| Compound | Symmetry | System | Functional | Remark | Result |
|---|---|---|---|---|---|
| SnNi2MnS6 | Cm | +3% biaxial strain in the (001) plane | DFT-LDA | - | density of states N(E) averaged over approximately EF ± 0.2 eV 0.541 states/eV per atom |
| ordered ZrSi0.75Ge0.25 | P2/m | - | DFT (PBE) | - | density of states N(E) averaged over approximately EF ± 0.2 eV 0.416 states/eV per atom |
| Zr2Hf2C3N | R-3m | - | vdW-DF-C09 | - | density of states N(E) averaged over approximately EF ± 0.2 eV 0.148 states/eV per atom |
| MnRh2Lu | Fm-3m | on the lattice of MnRh2Ti | r2SCAN+rVV10 | - | density of states N(E) averaged over approximately EF ± 0.2 eV 0.414 states/eV per atom; Fermi velocity averaged over the Fermi surface 3.473 10⁵ m/s; spin polarization ratio near the Fermi energy 50.99 %; maximum local spin moment 3.821 μB |
| PdZrSi2 | Pmn21 | - | WC | - | density of states N(E) averaged over approximately EF ± 0.2 eV 0.268 states/eV per atom |
| Nb3W2Mo2 | Fmm2 | +2.25% biaxial strain in the (001) plane | LAK | - | density of states N(E) averaged over approximately EF ± 0.2 eV 0.624 states/eV per atom |
| ordered Cd0.4Zn0.6O | Immm | at 4 GPa | DFT (PBE) | doubtful | density of states N(E) averaged over approximately EF ± 0.2 eV 0.054 states/eV per atom |
| chromium(II) telluride (CrTe) | Fm-3m | - | DFT (PBE) | - | density of states N(E) averaged over approximately EF ± 0.2 eV 0.431 states/eV per atom; Fermi velocity averaged over the Fermi surface 6.819 10⁵ m/s; spin polarization ratio near the Fermi energy 90.53 %; Hill shear modulus 29.60 GPa; Hill-averaged Young's modulus 76.26 GPa; C11 130.1 GPa |
| neodymium oxyselenide (Nd2O2Se) | P-3m1 | -2% biaxial strain in the (0001) plane | DFT (PBEsol) | doubtful | density of states N(E) averaged over approximately EF ± 0.2 eV 4.856 states/eV per atom |
| yttrium monotelluride (YTe) | P-6m2 | +0.75% biaxial strain in the (0001) plane | DFT (PBE) | - | density of states N(E) averaged over approximately EF ± 0.2 eV 1.369 states/eV per atom; Fermi velocity averaged over the Fermi surface 2.644 10⁵ m/s; E_strain 0.891 meV atom⁻¹; average in-plane normal stress (+ tensile, − compressive) 0.732 GPa |
| SnPdMgLi | F-43m | - | DFT (PBEsol) | - | density of states N(E) averaged over approximately EF ± 0.2 eV 0.267 states/eV per atom; Fermi velocity averaged over the Fermi surface 9.805 10⁵ m/s; Hill shear modulus 41.69 GPa; Hill-averaged Young's modulus 107.2 GPa; C11 109.1 GPa; C12 70.91 GPa |
| vanadium(IV) selenide (VSe2) | - | 2D sheet, +1% uniaxial strain along a shortest lattice vector, other dimensions held | optB88-vdW | not the ground state; doubtful | density of states N(E) averaged over approximately EF ± 0.2 eV 0.626 states/eV per atom; spin polarization ratio near the Fermi energy -14.51 %; maximum local spin moment 0.446 μB |
| tantalum digermanide (TaGe2) | I4/mmm | - | r2SCAN+rVV10 | - | density of states N(E) averaged over approximately EF ± 0.2 eV 0.259 states/eV per atom; Fermi velocity averaged over the Fermi surface 8.452 10⁵ m/s |
| ordered PdGe0.25Si0.75 | R3 | - | DFT (PBEsol) | - | density of states N(E) averaged over approximately EF ± 0.2 eV 0.296 states/eV per atom |
| InBSF4 | F-43m | on the lattice of InBSeF4 | DFT-LDA | doubtful | density of states N(E) averaged over approximately EF ± 0.2 eV 0.081 states/eV per atom |
| CrHfN2 | P-6m2 | - | r2SCAN meta-GGA | - | density of states N(E) averaged over approximately EF ± 0.2 eV 0.356 states/eV per atom; Fermi velocity averaged over the Fermi surface 2.962 10⁵ m/s; spin polarization ratio near the Fermi energy 43.28 %; maximum local spin moment 2.848 μB |